First-principles data

Formula & Case & Theory & Remark & Result \\
\hline
α-cristobalite SiO2(101) with a single-silanol surface concentration of 4.9 × 10¹⁴ cm⁻² & reaction Mg-O-H* + SiH3(NiPr2) → Mg-O-SiH3* + HNiPr2 (next cycle's ligand exchange; following O-H* + MgCp2 → O-Mg(C5H5)* + CpH and then O-Mg(C5H5)* + H2O → O-Mg(OH)* + CpH; the grafted Mg is bonded to two O and one OH of the surface), lateral cell size 1.63 nm² & r²SCAN+rVV10 & the reference surface relaxed to a lower form; the starting fragment isn't quite the equation's; the surface rearranged as it relaxed & zero-point vibrational energy (ZPVE) correction to the barrier from the adsorbed state 0.05 eV; ZPE contribution to the barrier height measured from the separated reactants 0.05 eV; ΔE_ZPE of reaction, separated products minus separated reactants 0.02 eV \\
β-Si3N4 (0001) surface with NH2 and NH densities of 6.0 and 6.0 nm⁻², respectively & reaction N-SiHCl2* + NH2 → N-SiHCl(NH2)* + Cl (ligand's substitution by a radical; following N-H* + SiHCl3 → N-SiHCl2* + HCl; the grafted Si is bonded to one NH of the surface), lateral cell area of 1.50 nm² & r²SCAN+rVV10 & an electron probably moves on adsorption; the surface has already gained unpaired spins & ZPE contribution to the surface reaction barrier Ea, referenced to the adsorbed reactant -0.08 eV; zero-point correction to E_ads before reaction 0.20 eV \\
otherwise H-terminated Ge(110) & reaction GeCl2(g) → GeCl2* (addition to dangling bonds; the Ge atom bridges the two sites) at two bonded surface atoms (bare Ge and bare Ge), lateral cell area of 1.36 nm² & r²SCAN+rVV10 & - & ZPE contribution to the surface reaction barrier Ea, referenced to the adsorbed reactant 0.00 eV; zero-point vibrational energy (ZPVE) correction to the TS energy, relative to the separated reactants 0.02 eV; zero-point vibrational energy (ZPVE) correction to the reaction energy of the product relative to the separated reactants 0.05 eV \\